Simulation summary

When MgHgCd (Amm2, #38) is calculated with DFT (r2SCAN), the net magnetic moment μ is 0.00 Bohr magnetons per atom. When wurtzite LiF (P63mc) is calculated with r²SCAN, of the electrons alone, at long wavelengths, the n_max − n_min is 0.005 and the refractive index n is 1.355. In experiments on LiF (Fm-3m), the refractive index is 1.445 (single crystal, at 193.5 nm).